Compound  Symmetry  Case  Functional  Remark  Result
F$_{2}$O$_{4}$Pb$_{2}$Se(110) surface  C2/c  8.7 Å film  r²SCAN  -  surface energy per unit area 0.29 J/m2
Hf$_{2}$NiPtSi$_{2}$  R3m  -  MACE-MPA-0 (machine-learned potential)  -  mean atomic volume 17.4 Å3/atom
CsSbSn  C2/m  -  BEEF-vdW  -  average DOS within approximately ±0.4 eV of the Fermi level 0.190 states/eV per atom
Ag$_{2}$Ca  Imma  neutral Ag vacancy, 24-atom cell  HSE12  -  average DOS within approximately ±0.4 eV of the Fermi level 0.348 states/eV per atom
Mo$_{3}$P$_{6}$Sb$_{2}$W  Cm  -  GAM  -  average DOS within approximately ±0.4 eV of the Fermi level 0.206 states/eV per atom
AlGa$_{2}$InP$_{4}$  Pm  -  HSE  -  calculated largest E$_{g}$ near the Fermi energy 2.021 eV; calculated highest occupied to lowest unoccupied eigenvalue gap 2.021 eV
Mg2Al3GaS4Se4  P1  -  HSE  -  mean atomic volume 24.0 Å3/atom
NbPdSi(010) surface  Pnma  9.4 Å film  HSE  doubtful: it includes the strain energy of another functional's geometry  surface energy per unit area 2.52 J/m2
AgCu$_{2}$Sc$_{4}$Zn  R-3m  Cu-site Pt, 1 in 8  BEEF-vdW  -  average DOS within approximately ±0.4 eV of the Fermi level 0.925 states/eV per atom
Co$_{4}$NiPd(11-20) surface  P3m1  7.6 Å film  r²SCAN  -  average DOS within approximately ±0.2 eV of the Fermi level 0.795 states/eV per atom; spin polarization P close to the Fermi level -58.38 %; largest single-site spin moment (m$_{max}$) 2.176 μB
B-type scandium oxide  -  Sc-site Pb (site 3 of 3), 1 in 12  r²SCAN  -  total magnetization of the cell 0.957 μB; largest single-site spin moment (m$_{max}$) 0.191 μB
Ni2Al9  P21/c  neutral Al-on-Ni antisite, 44-atom cell  GGA-PBEsol  -  average DOS within approximately ±0.4 eV of the Fermi level 0.346 states/eV per atom
Cd$_{2}$MgSe$_{5}$Zn$_{2}$  R3m  neutral Se vacancy (next to 1 Cd and 3 Mg), 40-atom cell, from the pure elements  HSE  doubtful: it includes the strain energy of another functional's geometry  formation enthalpy 3.71 eV
Au5In3  Cmcm  Zn substituting for In (7-fold site), 1 in 12  HSE  -  substitutional energy 0.06 eV
AuMg$_{3}$Zn$_{8}$  Cm  neutral antisite Au on the Zn sublattice (site 3 of 4), 36-atom cell, from the pure elements  GGA-PBEsol  -  formation enthalpy -0.81 eV
C$_{7}$Nb$_{10}$(110) surface  C2/m  9.7 Å film  MACE-MPA-0 (machine-learned potential)  -  surface energy per unit area 3.00 J/m2
Co$_{5}$NiPt$_{4}$  Cmmm  -  r2SCAN+rVV10  -  E$_{f}$ -0.12 eV/atom
F$_{2}$TlV(11-20) surface  R-3m  8.2 Å film  PBEsol+DMFT  -  max. long-lived d moment (PM state) 2.984 μB; maximum equal-time d-shell moment 3.016 μB
VGe2  P6222  -  r²SCAN  -  average DOS within approximately ±0.4 eV of the Fermi level 0.495 states/eV per atom
Al$_{3}$CoCu  R3m  -  GGA-PBEsol  -  magnetization M 0.17 μB per atom
Pd2Au8Al  C2/m  (100) surface, 13.8 Å film  HSE  -  electron work function 4.87 eV
zinc polonide  F-43m  neutral antisite Po on the Zn sublattice, 32-atom cell, Po-rich  PET-MAD-S 1.6 (machine-learned potential)  -  formation enthalpy 1.32 eV
BaFeS2O8  P-3  neutral O vacancy (4-fold site), 36-atom cell  GGA-PBEsol  doubtful: the cell isn't fully relaxed  total magnetization of the cell 12 μB; largest single-site spin moment (m$_{max}$) 3.450 μB
Ca$_{3}$Ga$_{4}$P$_{8}$Sr$_{3}$  C2  -  MACE-MPA-0+D3(BJ) (machine-learned potential)  -  mean atomic volume 23.0 Å3/atom